Computed values

Ti₂NBr (P6̄m2, no. 187) | MACE-MPA-0 (machine-learned potential) (remark: without LO-TO splitting) | highest phonon wavenumber at q = 0 (without LO–TO splitting): 297 cm^-1
In2GaSe2S (Cm) | SevenNet-l3i5+D3(BJ) (machine-learned potential) (remark: without LO-TO splitting) | highest phonon wavenumber at q = 0 (without LO–TO splitting): 282 cm^-1
Ti₆CN₅ (C2/m, no. 12) | PET-OMat-S (machine-learned potential) (remark: without LO-TO splitting) | highest phonon wavenumber at q = 0 (without LO–TO splitting): 672 cm^-1
Fe3Co2Ni (P-3m1) | DFT (PBE) (remark: without LO-TO splitting) | highest phonon wavenumber at q = 0 (without LO–TO splitting): 258 cm^-1
GaAl₂As₂Sb (Cm, no. 8) | DFT (PBE) (remark: without LO-TO splitting) | highest phonon wavenumber at q = 0 (without LO–TO splitting): 342 cm^-1
In₂GaAsSb₂ (P3m1, no. 156) | PET-OMat-S (machine-learned potential) (remark: without LO-TO splitting) | highest phonon wavenumber at q = 0 (without LO–TO splitting): 198 cm^-1
Fe3Ni2 (R-3m) | PET-OMat-S (machine-learned potential) (remark: without LO-TO splitting) | highest phonon wavenumber at q = 0 (without LO–TO splitting): 256 cm^-1
Ga₂AlAs₂Sb (P3m1, no. 156) | PET-OMat-S (machine-learned potential) (remark: without LO-TO splitting) | highest phonon wavenumber at q = 0 (without LO–TO splitting): 320 cm^-1
intermetallic Fe₅CoNi₄ (P2/m, no. 10) | MACE-MPA-0 (machine-learned potential) (remark: without LO-TO splitting) | highest phonon wavenumber at q = 0 (without LO–TO splitting): 264 cm^-1
intermetallic Na₂Au₃ (Immm, no. 71) | PET-MAD-S 1.6 (machine-learned potential) (remark: without LO-TO splitting) | highest phonon wavenumber at q = 0 (without LO–TO splitting): 187 cm^-1
intermetallic Co₂FeAl (P4/mmm, no. 123) | MACE-MPA-0 (machine-learned potential) (remark: without LO-TO splitting) | highest phonon wavenumber at q = 0 (without LO–TO splitting): 307 cm^-1
Ba2PtAuAs2 (P-6m2) | PET-MAD-S 1.6 (machine-learned potential) (remark: without LO-TO splitting) | highest phonon wavenumber at q = 0 (without LO–TO splitting): 152 cm^-1
MgCdZnO3 (P3m1) | DFT (PBEsol) (remark: without LO-TO splitting) | highest phonon wavenumber at q = 0 (without LO–TO splitting): 589 cm^-1
strontium cadmium tin hydride SrCdSnH₂ (P3m1, no. 156) | DFT (PBEsol) (remark: without LO-TO splitting) | highest phonon wavenumber at q = 0 (without LO–TO splitting): 1301 cm^-1
intermetallic MnNiAl (P6₃/mmc, no. 194) | SevenNet-l3i5 (machine-learned potential) (remark: without LO-TO splitting) | highest phonon wavenumber at q = 0 (without LO–TO splitting): 367 cm^-1
InGaS3 (R3c) | PET-OMAD-S (machine-learned potential) (remark: without LO-TO splitting) | highest phonon wavenumber at q = 0 (without LO–TO splitting): 360 cm^-1
Cd₃SSeTe (Imm2, no. 44) | MACE-MPA-0 (machine-learned potential) (remark: without LO-TO splitting) | highest phonon wavenumber at q = 0 (without LO–TO splitting): 229 cm^-1
ordered Sb₂Se₁.₅Te₁.₅ (C2/m, no. 12) | PET-OMAD-S+D3(BJ) (machine-learned potential) (remark: without LO-TO splitting) | highest phonon wavenumber at q = 0 (without LO–TO splitting): 184 cm^-1
silver copper oxide AgCuO₄ (Imma, no. 74) | SevenNet-l3i5 (machine-learned potential) (remark: doubtful: it relaxed to a cell whose proportions differ from the given one's by over 8%; without LO-TO splitting) | highest phonon wavenumber at q = 0 (without LO–TO splitting): 574 cm^-1
titanium vanadium oxide TiVO₄ (Pc, no. 7) | MACE-MPA-0 (machine-learned potential) (remark: without LO-TO splitting) | highest phonon wavenumber at q = 0 (without LO–TO splitting): 745 cm^-1
ordered Sc₀.₈In₀.₂N (Immm, no. 71) | DFT (PBEsol) (remark: without LO-TO splitting) | highest phonon wavenumber at q = 0 (without LO–TO splitting): 624 cm^-1
MoGeSi (I4mm, no. 107) | MACE-MPA-0 (machine-learned potential) (remark: without LO-TO splitting) | highest phonon wavenumber at q = 0 (without LO–TO splitting): 317 cm^-1
Fe2GeSi (P21) | MACE-MPA-0 (machine-learned potential) (remark: without LO-TO splitting) | highest phonon wavenumber at q = 0 (without LO–TO splitting): 347 cm^-1
InBP2 (P3m1) | MACE-MPA-0 (machine-learned potential) (remark: without LO-TO splitting) | highest phonon wavenumber at q = 0 (without LO–TO splitting): 584 cm^-1
ordered Sb₂S₀.₅SeTe₁.₅ (Cm, no. 8) | PET-MAD-S 1.6+D3(BJ) (machine-learned potential) (remark: without LO-TO splitting) | highest phonon wavenumber at q = 0 (without LO–TO splitting): 191 cm^-1
InGaNAs (P3m1, no. 156) | PET-OMat-S (machine-learned potential) (remark: without LO-TO splitting) | highest phonon wavenumber at q = 0 (without LO–TO splitting): 497 cm^-1
La2SSe2 (P-6m2) | DFT (PBE) (remark: without LO-TO splitting) | highest phonon wavenumber at q = 0 (without LO–TO splitting): 303 cm^-1
osmium platinum oxide OsPtO₄ (Cmmm, no. 65) | RPBE (remark: without LO-TO splitting) | highest phonon wavenumber at q = 0 (without LO–TO splitting): 692 cm^-1
ordered Mg₀.₈Cd₀.₂O (Immm, no. 71) | MACE-MPA-0 (machine-learned potential) (remark: without LO-TO splitting) | highest phonon wavenumber at q = 0 (without LO–TO splitting): 574 cm^-1
ordered In₀.₈Ga₀.₂Sb (Cm, no. 8) | DFT (PBE) (remark: without LO-TO splitting) | highest phonon wavenumber at q = 0 (without LO–TO splitting): 187 cm^-1
tantalum ruthenium nitride TaRuN (P4/nmm, no. 129) | DFT (PBE) (remark: without LO-TO splitting) | highest phonon wavenumber at q = 0 (without LO–TO splitting): 551 cm^-1
intermetallic Fe₃Co₂Al (P4/mmm, no. 123) | MACE-MPA-0 (machine-learned potential) (remark: without LO-TO splitting) | highest phonon wavenumber at q = 0 (without LO–TO splitting): 304 cm^-1